DFT results

ωB97X-D3(BJ) gives gaseous GaMeBr2 (name: dibromo(methyl)gallium) a ZPE correction of 1.036 eV, a harmonic wavenumber of the lowest-frequency vibration of 36 1/cm and a harmonic wavenumber of the highest-frequency mode of 3182 1/cm.